{"compound": "wurtzite GaN", "space_group": "P63mc, #186", "system": "Ge-Mn pair (Ge_Ga–Mn_Ga), charge 0, spin 5/2, about C1 symmetry, nucleus: Mn with 4 N at 2.06 to 2.11 Å, part of the defect and with the most spin", "method": "HSE", "remark": "transition-metal guests' couplings missed their lab check; the orbital term is left out, and may be large", "isotropic hyperfine constant a of ⁵⁵Mn [MHz]": -107, "dipolar part T of the ⁵⁵Mn hyperfine interaction (A∥ = a_iso + 2T) [MHz]": -0.91}